cubic Y2O3 [Ia-3], Zn on Y's site, on the Y site with 6 O neighbours at a mean 2.28 Å, net spin 1 μB at charge -2 and 0 μB at charge -3 by HSE06 (remark: it has rearranged away from the named sites; one charge is never the lowest (negative U); such energies were too low in their lab check) => Franck-Condon photoionization energy for electron release from charge -3 1.98 eV
zinc blende gallium arsenide, complex formed by an arsenic-site vacancy and a carbon dopant on an arsenic site, M_tot = 0 μ_B at q = 0, M_tot = 1 μ_B at q = -1, metastable state at q = 0 by HSE06 (remark: one charge is never the lowest (negative U); such energies were too low in their lab check) => Franck-Condon photoionization energy for electron release from charge -1 0.61 eV, vertical emission energy for radiative capture of a hole by the defect in charge state -1 0.74 eV
4H-silicon carbide, complex formed by a hydrogen interstitial defect and a vanadium dopant on a silicon site, at a hexagonal (h) Si lattice site, total spin moment 2 μB in the 0 charge state and 1 μB in the -1 charge state, a metastable rather than ground state in the 0 charge state by HISS (remark: a lower electronic state was found; such values missed their lab check) => Franck-Condon photoionization energy for electron release from charge -1 3.31 eV, vertical emission energy for radiative capture of a hole by the defect in charge state -1 0.37 eV
B4 zinc oxide, chromium dopant on a zinc site, net spin moment: 2 μB for charge +2, 3 μB for charge +1 by HSE06 (remark: such energies were too low in their lab check) => Franck-Condon photoionization energy for electron release from charge +1 2.31 eV, vertical emission energy for radiative capture of a hole by the defect in charge state +1 0.24 eV
alpha-Al2O3 [R-3c], interstitial W, net spin 1 μB at charge -1 and 0 μB at charge -2 by r2SCAN (remark: one charge is never the lowest (negative U); such energies were too low in their lab check) => Franck-Condon photoionization energy for electron release from charge -2 2.11 eV, vertical emission energy for radiative capture of a hole by the defect in charge state -2 5.04 eV
monoclinic ZrO2 [P21/c], Se on O's site, on the O site with 4 Zr neighbours at a mean 2.21 Å, net spin 0 μB at charge +4 and 1 μB at charge +3, in a metastable form at charge +3 by r2SCAN (remark: it has rearranged away from the named sites; one charge is never the lowest (negative U); the host also self-traps holes; such energies were too low in their lab check) => Franck-Condon photoionization energy for hole release from charge +4 3.64 eV
ZrSiO4 [I41/amd], vacancy of O, net spin 1 μB at charge -1 and 0 μB at charge -2, in a metastable form at charge -1 by HISS (remark: the spin is unsure; a lower electronic state was found; such values missed their lab check) => Franck-Condon photoionization energy for electron release from charge -2 1.75 eV, vertical emission energy for radiative capture of a hole by the defect in charge state -2 5.67 eV
anatase TiO2 [I41/amd], Al on Ti's site, net spin 2 μB at charge +1 and 1 μB at charge 0 by DD-r²SCAN (remark: the same atoms are lower as another defect; the host also self-traps holes; such values missed their lab check) => Franck-Condon photoionization energy for hole release from charge +1 2.24 eV
monoclinic hafnium oxide [P21/c, no. 14], complex formed by a hydrogen interstitial defect and an oxygen-site vacancy, O site with 3 Hf ligands, mean bond length 2.08 Å, net spin moment 0 μB when the charge is +1 and 1 μB when it is 0 by DD-r²SCAN (remark: one charge is never the lowest (negative U); such values missed their lab check) => Franck-Condon photoionization energy for electron release from charge 0 1.81 eV
bixbyite indium oxide [Ia-3, no. 206], complex formed by an indium-site vacancy and a magnesium dopant on an indium site, In sites: CN = 6 to O, d_avg = 2.18 Å, and CN = 6 to O, d_avg = 2.19 Å, M = 2 μB (q = 0), 1 μB (q = -1) by HSE06 (remark: such energies were too low in their lab check) => Franck-Condon photoionization energy for electron release from charge -1 2.31 eV
wurtzite gallium nitride [P63mc, no. 186], complex formed by a fluorine interstitial defect and a phosphorus dopant on a nitrogen site, net spin moment: 0 μB for charge +1, 1 μB for charge 0 by DD-r²SCAN (remark: one charge is never the lowest (negative U); such values missed their lab check) => Franck-Condon photoionization energy for electron release from charge 0 3.44 eV, vertical emission energy for radiative capture of a hole by the defect in charge state 0 0.25 eV
diamond cubic Si [Fd-3m], Zn on Si's site next to interstitial O, net spin 1 μB at charge -1 and 0 μB at charge -2 by DD-r²SCAN (remark: the pair isn't bound at some charges; such values missed their lab check) => Franck-Condon photoionization energy for electron release from charge -2 0.52 eV, vertical emission energy for radiative capture of a hole by the defect in charge state -2 0.63 eV
wurtzite aluminum nitride, hafnium dopant on an aluminum site, net spin moment: 1 μB for charge 0, 2 μB for charge -1 by HSE06 (remark: the spin is unsure; such energies were too low in their lab check) => Franck-Condon photoionization energy for electron release from charge -1 1.08 eV, vertical emission energy for radiative capture of a hole by the defect in charge state -1 4.51 eV
CuAu-I ordered InGaAs2 [P-4m2], Cr on Ga's site, net spin 3 μB at charge 0 and 4 μB at charge -1 by DD-r²SCAN (remark: such values missed their lab check) => Franck-Condon photoionization energy for electron release from charge -1 0.27 eV, vertical emission energy for radiative capture of a hole by the defect in charge state -1 0.38 eV
rutile tin dioxide [P42/mnm, no. 136], palladium dopant on a tin site, net spin moment: 0 μB for charge 0, 1 μB for charge -1 by r2SCAN (remark: one charge would lose its carrier to a band; such energies were too low in their lab check) => Franck-Condon photoionization energy for electron release from charge -1 0.56 eV, vertical emission energy for radiative capture of a hole by the defect in charge state -1 1.22 eV
BN [F-43m], interstitial H, net spin 1 μB at charge 0 and 0 μB at charge -1, in a metastable form at charge -1 by HSE06 (remark: such energies were too low in their lab check) => Franck-Condon photoionization energy for electron release from charge -1 1.71 eV, vertical emission energy for radiative capture of a hole by the defect in charge state -1 4.08 eV
HfZrO4 [Pc], Mg on Hf's site next to a vacancy of O, on the O site with 2 Hf + 1 Zr neighbours at a mean 2.11 Å, net spin 1 μB at charge +1 and 0 μB at charge 0 by DD-r²SCAN (remark: one charge is never the lowest (negative U); the host also self-traps holes; such values missed their lab check) => Franck-Condon photoionization energy for hole release from charge +1 2.61 eV
tetragonal SrTiO3 [I4/mcm], Mo on Ti's site, net spin 2 μB at charge 0 and 3 μB at charge -1 by HSE06 (remark: depends on the cell's size; may include a distortion of the host itself; such energies were too low in their lab check) => Franck-Condon photoionization energy for electron release from charge -1 1.19 eV, vertical emission energy for radiative capture of a hole by the defect in charge state -1 2.16 eV
wurtzite beryllium oxide, hydrogen interstitial defect, M_tot = 0 μ_B at q = +1, M_tot = 1 μ_B at q = 0, metastable state at q = +1 by r2SCAN (remark: one charge is never the lowest (negative U); such energies were too low in their lab check) => Franck-Condon photoionization energy for electron release from charge 0 7.43 eV, vertical emission energy for radiative capture of a hole by the defect in charge state 0 1.13 eV
MgO (magnesium oxide) [Fm-3m, no. 225], hydrogen interstitial defect, net spin moment: 0 μB for charge +1, 1 μB for charge 0 by DD-r²SCAN (remark: one charge is never the lowest (negative U); such values missed their lab check) => Franck-Condon photoionization energy for electron release from charge 0 6.30 eV, vertical emission energy for radiative capture of a hole by the defect in charge state 0 2.32 eV
sinoite (disilicon dinitride oxide), oxygen on the nitrogen site, net spin moment: 1 μB for charge -2, 0 μB for charge -3 by HISS (remark: one charge is never the lowest (negative U); such values missed their lab check) => Franck-Condon photoionization energy for electron release from charge -3 2.71 eV, vertical emission energy for radiative capture of a hole by the defect in charge state -3 4.72 eV